HfZrO4 in Pc, N on O's site, on the O site with 2 Hf + 1 Zr neighbours at a mean 2.11 Å, net spin 1 μB at charge 0 and 0 μB at charge -1, in a metastable form at charge -1 | HSE06 + one-dimensional multiphonon theory (remark: one charge is never the lowest (negative U); the host also self-traps holes; from an extrapolated curve; other routes probably dominate; such values missed their lab check badly, and real capture can be far faster) | hole capture cross-section σp at 300 K via direct multiphonon emission, defect charge q = -1 before capture: 5e-16 cm² | hole capture cross-section σp at 150 K via direct multiphonon emission, defect charge q = -1 before capture: 2.7e-16 cm² | hole capture cross-section σp at 450 K via direct multiphonon emission, defect charge q = -1 before capture: 1.1e-15 cm² | direct multiphonon rate coefficient for hole capture at T = 300 K into the defect with initial charge q = -1: 3.7e-09 cm³/s | Ea(σp) near 300 K, q = -1 before capture: 0.04 eV
Ni3Si (trinickel silicide) in Pm-3m, no. 221, Os_Si, chemical-potential range limited by precipitation of the pure elements or by vacancies forming spontaneously, without other compounds as competing phases | optB86b-vdW on r²SCAN geometries (remark: not checked against measurements) | defect formation energy of dissolved Os, Ni-rich chemical potentials, bulk Os reference: 1.25 eV | defect formation energy of dissolved Os, Si-rich chemical potentials, bulk Os reference: 3.06 eV